Simulation summary

Task: estimate the PBEsol result for Co3Fe6MnNi6 in No. 107 (remark: doubtful: the cells may be in different spin or electronic states, so their differences needn't come from the stated change).
Answer: ΔH_mix relative to Mn2Fe3Ni3 (P4mm) and Co2Fe3Ni3 (P4mm) 41.15 meV atom⁻¹

Q: What does PBEsol give for MnCoFe3Ni3 in I4mm (remark: doubtful: the cells may be in different spin or electronic states, so their differences needn't come from the stated change)?
A: The ΔH_mix relative to Mn2Fe3Ni3 (P4mm) and Co2Fe3Ni3 (P4mm) is 65.73 meV atom⁻¹.